First-principles data

Formula & Space group & Method & Electron band mass [m_0] \\
\hline
C12H8Cl2FeN4 & P21/c & r2SCAN+rVV10 & 3.40 \\
orthorhombic Nb$_2$TaO$_7$F & Cmmm, no. 65 & r²SCAN & 0.66 \\
monoclinic Cs$_2$H$_2$TeSe & Pm, no. 6 & r2SCAN+rVV10 & 0.74 \\
wurtzite-stannite HgCu$_2$SiSe$_4$ & - & r²SCAN & 0.09 \\